C1 Hf1 O1 Zr1 (P4/mmm, no. 123) | r2SCAN meta-GGA | bulk modulus B_0 241 GPa
CsCl-type TiCo, +2.25% shear strain between [001] and [110] | PET-OMat-S (machine-learned potential) | lowest optical-branch frequency at the BZ center (negative for an imaginary mode) 212.3 1/cm
Ba1 Cu2 (P6/mmm, no. 191) | optB88-vdW | E_form -0.15 eV/atom
Cu1 S3 Sc1 Sn1 (Cmc2₁, no. 36) | HSE06 hybrid DFT | E_form -1.12 eV/atom
Al3 N1 O3 (R-3m, no. 166) | PET-OMAD-S (machine-learned potential) | average κ_L at room temperature 37.22 W/mK | phonon thermal conductivity perpendicular to the c-axis at room temperature 34.67 W/mK | lattice thermal conductivity κ_L along c at room temperature 42.32 W/mK | lattice thermal conductivity (κ_xx + κ_yy + κ_zz)/3 at room temperature with one isotope per element 37.26 W/mK
Al2 B3 N5 (Imm2, no. 44), -2% biaxial strain in the (001) plane | DFT (PBEsol) | atomic volume 7.4 A^3/atom
ordered CsBa₀.₅Sr₀.₅F₃ (Fm-3m, no. 225) | r2SCAN meta-GGA | E_form -3.62 eV/atom
ZrAgIn (F-43m) | DFT (PBEsol) | polycrystalline shear modulus in the Voigt-Reuss-Hill approximation 43.72 GPa | aggregate Young's modulus Y (VRH) 115.0 GPa | second-order elastic constant C11 151.7 GPa | second-order elastic constant C12 79.35 GPa | second-order elastic constant C44 49.63 GPa | Poisson's ratio (Hill) 0.315